Within r2SCAN+rVV10, γ-InSe [R3m, #160] is found to have an averaged effective mass of the heavier carrier type (electron or hole) of 0.30 m_0.

triclinic Ga₂InSe₃ [P1, #1] was studied in r2SCAN+rVV10, where its averaged effective mass of the heavier carrier type (electron or hole) equals 0.36 m_0.

Within r2SCAN, orthorhombic Ba₂O₅Tl₂ [Pnma, #62] is found to have an averaged effective mass of the heavier carrier type (electron or hole) of 1.06 m_0.

Within r2SCAN+rVV10, trigonal Cl₂Se₃Sn₄ [P3̄m1, #164] is found to have an averaged effective mass of the heavier carrier type (electron or hole) of 0.43 m_0.

Within r2SCAN, hexagonal KPZn [P6₃/mmc, #194] is found to have an averaged effective mass of the heavier carrier type (electron or hole) of 0.45 m_0.

Within r2SCAN+rVV10, RhTe6Cl3 [R-3c] is found to have an averaged effective mass of the heavier carrier type (electron or hole) of 0.96 m_0.

Within r2SCAN+rVV10, tetragonal ClSe₂Tl₅ [P4/ncc, #130] is found to have an averaged effective mass of the heavier carrier type (electron or hole) of 0.40 m_0.

rhombohedral CaI₃K [R3c, #161] was studied in r2SCAN+rVV10, where its averaged effective mass of the heavier carrier type (electron or hole) equals 1.56 m_0 and its ratio of the larger to the smaller of the average electron and hole effective masses equals 1.25.